First-principles data

| formula | case | theory | remark | quadrupole coupling C_Q of ¹⁷O [MHz] |
|---|---|---|---|---|
| amorphous InGaZnO4 of low density (4.75 g/cm³) | O atom (bonded to 1 In and 2 Zn; 2.59 Å from the defect) at interstitial H (charge +1; as a hydroxyl; nearest metals Zn at 2.4 Å, In at 2.5 Å, Zn at 2.6 Å, Ga at 3.3 Å and Ga at 3.7 Å) | HSE06 on r2SCAN geometries | such values missed their lab check; a learned potential made the glass | 4.94 |